According to PBE0-D3(BJ)//ωB97X-D3(BJ), the gas-phase dissociative electron attachment e⁻ + Rh(EtCp) → Rh + EtCp⁻ (remark: not checked against measurements; a ground state's spin is unsure; an atom's spin-orbit lowering may be too small) has a minimum energy thermochemically required for the reaction at 0 K of 1.39 eV.
At the rev-vdW-DF2//r2SCAN+rVV10 level, a rearranged form of bare monoclinic HfO2(001), after replacing 11.4 O per nm² by S (1.05 nm² cell) (remark: a rebuilt layer, which a real surface needn't reach) shows a change in the vacuum level from the unmodified surface, with potentials aligned deep in the slab of 0.30 eV.